First-principles data

Crystal, Symmetry, Case, Method, Remark, Result
monoclinic YAl3N4, Cm, "Au incorporated on the Al sublattice, an ordered alloy, on the 2a site with 4 N neighbours at a mean 1.96 Å, with the pure elements as reservoirs", rev-vdW-DF2 with HSE06 band edges, not checked against measurements, formation energy ΔEf with the Fermi level at the center of the bandgap 5.32 eV; thermodynamically stable charge state at EF = E_VBM + Eg/2 -2 e
monoclinic Al7BN8, Cm, "Cr incorporated on the B sublattice, an ordered alloy, with the pure elements as reservoirs", DFT-HSE06, a hybrid suits this metal reservoir poorly; not checked against measurements, formation energy ΔEf with the Fermi level at the center of the bandgap 0.03 eV; thermodynamically stable charge state at EF = E_VBM + Eg/2 0.00 e; defect formation energy at the valence band maximum (q = +1) -1.92 eV; defect formation energy at the valence band maximum (q = 0) 0.03 eV; defect formation energy at the valence band maximum (q = -1) 3.01 eV; defect formation energy at the valence band maximum (q = -2) 7.66 eV
orthorhombic MgZnO2, Pmc21, "Ar interstitial defect, an ordered alloy, with the pure elements as reservoirs", r2SCAN with HSE06 band edges, a lower state may be missing; not checked against measurements, formation energy ΔEf with the Fermi level at the center of the bandgap 5.15 eV; thermodynamically stable charge state at EF = E_VBM + Eg/2 0.00 e
cubic MgZn7Se8, F-43m, "Mn incorporated on the Mg sublattice, an ordered alloy, with the pure elements as reservoirs", r2SCAN with HSE06 band edges, not checked against measurements, formation energy ΔEf with the Fermi level at the center of the bandgap 0.91 eV; thermodynamically stable charge state at EF = E_VBM + Eg/2 0.00 e